Calculated properties

TaAsO5(100) (P4/n), t_film = 13.3 Å | OFR2 | electron affinity 4.80 eV
Sr3Si2As4 (C2/c), (001) surface, 12.4 Å film | DFT (LDA) (remark: doubtful: it includes the strain energy of another functional's geometry) | surface energy 0.57 J/m2
Ba2AgO4 (I4/mmm) | r2SCAN-L | volume 16.3 Å³/atom
TiRhPtCu (P-1) | PBEsol+DMFT | largest lasting moment of a d shell in the paramagnet 0.072 μB | largest instantaneous moment of a d shell 1.551 μB | mass enhancement of the quasiparticles 1.113